We ran DFT-PBEsol on monoclinic HfAg4Au4 in No. 8 and found that its atomic volume is 17.2 Å³ per atom.